DFT results

| Compound | Space group | Theory | Computed band gap [eV] |
|---|---|---|---|
| Ru2Ge | P-62m | HISS | 0.00 |